Al on Ge's site next to interstitial Li in diamond-cubic Ge (space group Fd-3m) (at the measured lattice, charge 0, C3v symmetry) was studied in r2SCAN meta-GGA, where its Li–Al bond length at the defect (64-site supercell, single k-point) equals 2.546 Å, its mean bond length d_Al–Ge from the defect Al to its 4 nearest Ge atoms (64-atom host supercell, 1×1×1 k-mesh) equals 2.462 Å and its net integrated spin magnetization equals 0 μ_B.